DFT results

InGaSb2 [P3m1], (11-20) surface, 4.5 Å film
functional: PBEsol
ionization potential (IP): 5.1 eV

AlGaP2(11-20) surface [P3m1], 3.9 Å slab
functional: PBEsol
ionization potential (IP): 5.8 eV

LiBiO3 [R-3]
functional: PBE
heat of formation: -1.2 eV/atom

Pb2ZrTiO6 [P4mm], In on the Pb site, 1-in-6 replacement
functional: r²SCAN+rVV10
net magnetic moment of the simulation cell (spin only): 1 μB
max. atomic spin moment ms: 0.164 μB

Ba2AlSb [Amm2], neutral Ba interstitial, 32-atom cell, from the pure elements
functional: PBE
remark: doubtful
E_form: 1.7 eV

Pb4Te3S [Pm-3m]
functional: PBE
calculated electronic band gap: 0.1 eV

ZrNb2(010) surface [Fmmm], 19.7 Å slab
functional: revPBE
remark: doubtful: it includes the strain energy of another functional's geometry
surface energy: 1.7 J m-2

HfTiN2(010) surface [Pmmn], 8.7 Å slab
functional: r²SCAN+rVV10
WF: 2.3 eV